Computed values

formula  space group  case  method  remark  transverse orbital magnetoresistance Δρ/ρ (averaged over three axes, with field times mean free path at 100 T nm) [%]  transverse orbital magnetoresistance Δρ/ρ (averaged over three axes, with field times mean free path at 1000 T nm) [%]  longitudinal orbital magnetoresistance Δρ/ρ (averaged over three axes, with field times mean free path at 100 T nm) [%]  longitudinal orbital magnetoresistance Δρ/ρ (averaged over three axes, with field times mean free path at 1000 T nm) [%]
Sc3PbB  Pm-3m  r2SCAN structure  r2SCAN + Boltzmann transport with a constant mean free path  not checked against measurements  8.0  160  4.4  42